First-principles data

GeNbTe6 in P21/m, no spin by r²SCAN+rVV10 → calculated band gap 0.00 eV
TiNiRh2 in P4/mmm by DFT (r2SCAN) → ΔEf -0.61 eV atom⁻¹
Y4TeSe3 in P63/mmc by DFT (r2SCAN) → ΔEf -1.91 eV atom⁻¹
ordered PbTe0.8Se0.2 in R-3m by vdW-DF-cx → magnetization M 0.00 Bohr magnetons per atom